Simulation summary

* clean monoclinic HfO2(-111) surface, surface Hf atom (bonded to 6 O, and to Cl of the adsorbate; 1.0 Å below the adsorbate-free surface's top heavy atom; one of 2 alike) beside intact adsorbed MoO2Cl2, coverage 0.76 per nm²: r2SCAN on r2SCAN+rVV10 geometries Bader charge of Hf (ground state) 2.61 e, Bader charge of Hf (with the core hole, counting its charge) 2.73 e, range of the initial-state Hf 4f7/2 shifts over the like atoms (highest less lowest) 0.10 eV